r²SCAN predicts that Sr2HoTaO6 (P21/c) (remark: 4f levels left out) has a theoretical E_g^dir of 4.48 eV, a theoretical E_g^SOC of 4.35 eV and a theoretical minimum direct band gap with spin-orbit coupling of 4.38 eV.